formula  case  method  remark  Gibbs free energy of the fourth intermediate (adduct) relative to the separated reactants at 25 °C [kJ mol⁻¹]  relative Gibbs energy of adduct IM6 at 25 °C (separated reactants = 0) [kJ mol⁻¹]  relative free energy of TS6 (Si-N scission, 25 °C, isolated reactants = 0) [kJ mol⁻¹]
Si–N hydrolysis at Si(NH2)2-NH in cyclic Si(NH2)2NH(SiH2NH) (silicon nitride cluster model, aq, H3PO4-assisted)  3 further explicit waters, etchant at 1 mol/L, associative path  PBE0-D3(BJ)/SMD//B3LYP-D4  this method missed its lab check  -81.6  -90.7  -86.1